Calculated properties

| crystal | space group | case | theory | energy relative to the unstrained structure [meV atom⁻¹] | σ_uniaxial (tensile > 0) [GPa] |
|---|---|---|---|---|---|
| zinc indium gallium oxide (Zn3InGaO6) | R3m | +3.6% strain along the [1-100] axis, no transverse cell relaxation | PET-OMat-S+D3(BJ) (machine-learned potential) | 10.26 | 7.385 |